Calculated properties

crystal & space group & measured & functional & remark & calculated band gap [eV] \\
\hline
Rb2Cu2ZrSe4 & C2/m & - & HSE & - & 0.45 \\
K2Ag2GeBr6 & C2/m & - & HSE & - & 2.69 \\
TlZnScF6 & Imma & - & HSE & - & 6.04 \\
C16H12N2O4PbS & P-1 & - & HSE & - & 3.08 \\
C13H9N3O & Cc & - & HSE & - & 2.33 \\
LiVN2 & Pna21 & - & HSE & - & 2.28 \\
C6H10Ba2O12S2 & P21/m & - & HSE & - & 4.77 \\
RaDyAgS3 & C2/m & - & HSE & 4f levels left out & 1.97 \\
LaAg3Si2 & C2/m & - & r²SCAN & - & 0.00 \\
Th(SO4)(TeO3) & P21/c & - & HSE & - & 5.84 \\
C2H6AlF4N5 & Fdd2 & - & HSE & - & 5.72 \\
FePt (iron platinum) & Pmma & FePt (P4/mmm): band gap = 0 eV (metallic, no gap) & HSE & - & 0.00 \\
Y2Rh3Sb & P63/mmc & - & HSE & - & 0.00 \\
AgNi2O4 & R-3m & - & HSE & - & 0.00 \\
Gd2(C3H2O6)3·6H2O & R32 & - & HSE & - & 5.83 \\
BaC2O4 & P-1 & - & HSE & - & 4.93 \\